Calculated properties

When TiO5S (#9) is calculated with r²SCAN, the theoretical least direct gap is 3.56 eV.

When TiCs2N2 (#72) is calculated with r²SCAN+rVV10 (remark: without LO-TO splitting), the highest zone-center phonon is 681 cm⁻¹.